Cl$_6$MgMn$_2$ in C2/m (double counting: following, kelvin: 600) was studied in PBEsol+DMFT at 600 K, where its mean lasting moment of the Mn atoms by DMFT equals 4.9 μB.